First-principles data

Calculations on the reaction of RuOF3I with HI to form RuOF2I2 and HF in the gas phase with ωB97M-V//ωB97X-D3(BJ) yield a quantum tunnelling correction factor at 100 °C from the Eckart model for the highest transition state of 1.5, a quantum tunnelling correction factor at 200 °C from the Eckart model for the highest transition state of 1.3, a quantum tunnelling correction factor at 300 °C from the Eckart model for the highest transition state of 1.2 and a quantum tunnelling correction factor at 400 °C from the Eckart model for the highest transition state of 1.1.
With HISS, we obtain for H at an interstitial site in amorphous In-Ta oxide (In:Ta = 5:1 at. ratio) (EF − E_CBM = 0, Δμ = 0 with respect to ½H2) (remark: a learned potential made the glass; not checked against measurements; single trapped electrons weren't searched, and may be lower in hybrids) a site-to-site standard deviation of the formation energy in charge state +1 of 0.26 eV and a site-to-site spread (1σ) in the formation energy of the -1 state with only the hydride counted for the -1 state of 0.37 eV.
Calculations on Mg on Ti's site next to a vacancy of O in rutile TiO2 in P42/mnm (charge +1, spin 1/2, about C1 symmetry, nucleus: O with 3 Ti at 1.93 to 2.14 Å, 2.58 Å from the atom with the most spin) with r2SCAN on HSE06 geometries (remark: this charge is never the stable one; in a test radical the isotropic part was over 25% off the all-electron value) yield an a_iso(¹⁷O) of -14.3 MHz and an axial component of the ¹⁷O hyperfine tensor, (A∥ − A_iso)/2 of -12.1 MHz.
Calculations on gaseous BMe2(CH2SiMe3) (name: dimethyl(trimethylsilylmethyl)borane) with binary-encounter-Bethe (BEB) theory on G0W0 levels//ωB97X-D3(BJ) (remark: not checked against measurements) yield a total ionisation cross section σ_ion for 100 eV electrons of 23.8 Å², a total ionisation cross section σ_ion for 200 eV electrons of 18.4 Å², a total ionisation cross section σ_ion for 500 eV electrons of 10.5 Å² and a total ionisation cross section σ_ion for 1000 eV electrons of 6.32 Å².